Simulation summary

trigonal MoNbAs2 [P-3m1], (10-10) surface plane, 5.8 Å thin film by DFT-PBE → surface energy γ 1.18 J/m²
monoclinic SnGeSi4O12 [C2] by MACE-MPA-0 (machine-learned potential) → G_VRH 31.27 GPa, E_Hill 72.03 GPa, maximum phonon frequency at Γ (simulation cell) 1126 cm⁻¹, νH 0.152, polycrystalline longitudinal sound velocity 4.873 km s⁻¹, polycrystalline transverse sound velocity 3.123 km s⁻¹
C54 TiSi2 [Fddd], (001) surface plane, 12.7 Å thin film by DFT-PBE (remark: doubtful: it includes the strain energy of another functional's geometry) → surface energy γ 1.88 J/m²
orthorhombic LaTaO4, (010) surface plane, 7.3 Å thin film by HSE06@PBE → calculated electronic band gap 5.23 eV
orthorhombic SbSeI [Pnma], substitutional tellurium on the iodine site (Te_I), site fraction 1/8 by DFT (LDA) (remark: doubtful) → total magnetic moment per cell 0.422 Bohr magnetons, maximum spin magnetic moment on a single atom 0.110 Bohr magnetons
Hf3TiN2 [Amm2], (010) surface, 7.5 Å film by revPBE → density of states N(E) averaged over approximately EF ± 0.2 eV 0.860 states/eV per atom
monoclinic ordered Ga0.75Al0.25N [Cm], neutral gallium monovacancy (V_Ga) (site 2 of 3), 32-atom host supercell, chemical potentials taken from the elemental phases by r2SCAN+D3(BJ) (remark: doubtful: it includes the strain energy of another functional's geometry) → formation energy E_f 7.39 eV
hexagonal Zr2AlN [P63/mmc], substitutional phosphorus on the nitrogen site (P_N), site fraction 1/8 by SevenNet-l3i5 (machine-learned potential) → substitution energy 1.48 eV
CaPd2Si2 [I4/mmm] by DFT (LDA) → V/N 16.6 Å³ per atom
WMoSi4 [C2/m], (100) surface, 7.8 Å film by DFT-PBEsol → average nearest-neighbor distance 2.533 Å, slab thickness between the outermost nuclei 6.309 Å, min. internuclear distance 2.522 Å
tetragonal TiV2MoO10 [P4], substitutional chlorine on the oxygen site (Cl_O) (next to 1 Ti), site fraction 1/20 by DFT-PBE → a 6.639 Å, mean shortest interatomic distance from the doping site 2.432 Å
trigonal Zr3CN2 [P-3m1], neutral zirconium monovacancy (V_Zr) (next to 6 N), 24-atom host supercell, chemical potentials taken from the elemental phases by PET-OMat-S (machine-learned potential) → formation energy E_f 3.65 eV
PtPdSi2 [P21/m], (010) surface, 7.1 Å film by DFT-PBE → average nearest-neighbor distance 2.399 Å, slab thickness between the outermost nuclei 5.310 Å, min. internuclear distance 2.356 Å
B1 SrTe by PET-OMAD-S (machine-learned potential) → bulk modulus B0 33 GPa [experiment: bulk modulus 40 GPa]
orthorhombic VSnO4 [Cmmm], (100) surface plane, 13.0 Å thin film by DFT-PBEsol → surface energy γ 0.94 J/m²
trigonal Ga5AlSb6 [P3m1], neutral native aluminum interstitial (Al_i), 36 atoms/cell by DFT (LDA) (remark: doubtful) → total magnetic moment per cell 0.000 Bohr magnetons, maximum spin magnetic moment on a single atom 0.000 Bohr magnetons
In2SeS, P substituting for Se in a sheet, 1 in 9 by HSE06@PBE (remark: doubtful) → ionization potential 6.37 eV
cubic BaMg2Tl [Fm-3m] by DFT-r2SCAN → a 7.714 Å
TlAlPAs [P3m1], neutral Tl vacancy, 36-atom cell by DFT-HSE06 → total magnetic moment per cell 1 Bohr magnetons, maximum spin magnetic moment on a single atom 0.057 Bohr magnetons
monoclinic NiCr2Te4 [C2/m], (001) surface plane, 11.9 Å thin film by DFT-PBE → net magnetization 0.84 Bohr magnetons per atom
cubic perovskite CsCdF3 [Pm-3m] by PBE+D3 → calculated electronic band gap 3.23 eV
TaW2Si6 [Fmmm], (001) surface, 20.7 Å film by DFT-PBE → surface energy γ 2.23 J/m²
alpha-MoSi2, (001) surface plane, 11.8 Å thin film by WC (remark: doubtful: it includes the strain energy of another functional's geometry) → surface energy γ 2.52 J/m²
rhombohedral GaAlO3 [R-3], substitutional mercury on the gallium site (Hg_Ga), site fraction 1/8 by DFT-PBE (remark: doubtful: a missing or small moment may come from starting with too little spin, or none) → total magnetic moment per cell 0.000 Bohr magnetons, maximum spin magnetic moment on a single atom 0.000 Bohr magnetons